DFT results

GaSc<sub>2</sub>F<sub>9</sub> (space group P-3m1, No. 164), under uniaxial strain of -3.6% in the [0001] direction, other dimensions fixed; BEEF-vdW; calculated band gap: 6.7 eV
MgZnSiAl<sub>2</sub> (space group I4mm, No. 107), under uniaxial strain of +2% in the [110] direction; HSE06; calculated band gap: 0.0 eV
GaPtIrFe (space group F-43m, No. 216); HSE12s; calculated band gap: 0.0 eV
InLi<sub>2</sub>RbF<sub>6</sub> (space group R-3, No. 148); GW (G0W0@r2SCAN); calculated band gap: 9.7 eV
InZnRbCl<sub>6</sub> (space group P312, No. 149); r²SCAN; calculated band gap: 4.4 eV
SnCd3SeTe3 (space group Amm2), +1.5% shear strain between [100] and [010]; LDA; calculated band gap: 0.0 eV
AlInCr2O8 (space group P-3m1); HSE06; calculated band gap: 2.2 eV
TaO (space group I-4m2), on the lattice of VO; BEEF-vdW; calculated band gap: 0.0 eV